- In<sub>3</sub>Al<sub>5</sub>P<sub>6</sub>Sb<sub>2</sub> (Cm), neutral Sb-on-In antisite defect (SbIn) (site 3 of 3), 48-site supercell, all Δμ = 0 relative to the elemental phases: WC (remark: doubtful: it includes the strain energy of another functional's geometry) formation energy E<sub>f</sub> 2.06 eV
- Fe<sub>5</sub>CoGe<sub>6</sub> (P2/m), neutral Ge vacancy (VGe) (next to 2 Co and 4 Fe), 24-site supercell, all Δμ = 0 relative to the elemental phases: DFT (PBEsol) formation energy E<sub>f</sub> 2.50 eV
- NbMo<sub>3</sub>Se<sub>6</sub>Te<sub>2</sub> (P3m1), neutral Mo vacancy (VMo) (site 2 of 3), 36-site supercell, all Δμ = 0 relative to the elemental phases: DFT (r2SCAN) (remark: doubtful: it includes the strain energy of another functional's geometry) formation energy E<sub>f</sub> 4.05 eV
- Rh<sub>2</sub>Pt<sub>3</sub> (I4/mmm), neutral Pt-on-Rh antisite defect (PtRh), Rh-rich limit, 45-atom supercell: hybrid DFT (HSE06) (remark: doubtful: it includes the strain energy of another functional's geometry) formation energy E<sub>f</sub> 0.00 eV